aqueous reaction CH3C(O)OOH + H16GeSi9 (SMILES [SiH2]1[SiH]2[SiH2][SiH]3[SiH2][SiH]1[SiH2][GeH]([SiH2]2)[SiH2]3) → CH3COOH + H16GeOSi9 (SMILES [O]1[SiH2][SiH]2[SiH2][SiH]3[SiH2][SiH]([SiH2]2)[SiH2][GeH]1[SiH2]3), purely implicit solvation in pure water, undissociated molecules at 1 M | PBE0-D3(BJ)/SMD//B3LYP-D4 (remark: checked against only a few measurements) | ΔrG(25 °C) -374.7 kJ/mol
CuAu-I GaAlAs2, substitutional Ru impurity at the Al site, atomically ordered alloy | r2SCAN with HSE06 band edges (remark: a charge may not be stable) | lowest thermodynamically stable charge state -2 e
2H-WS2 (P63/mmc) doped on the W site to V/(V + W) = 12.5% (2.3×10²¹ cm⁻³), layered bulk, periodic dopants (q = 0), undoped r2SCAN+rVV10 cell, w/o SOC | LAK on r2SCAN+rVV10 geometries (remark: the same calculation in HSE06 missed its lab check) | theoretical change in the gap between the host-like VBM and CBM on doping -0.149 eV
iridium (111) surface with a quarter of its top-layer atoms replaced by tin | RPBE (remark: the added element's arrangement is assumed) | E_vac − EF 4.5 eV